Calculated properties

[PBEsol] C2N3Sc8 (space group C2/m): average volume per atom = 14.7 A^3/atom
[PBEsol] Al2GaTe3 (space group C2/m): average volume per atom = 24.5 A^3/atom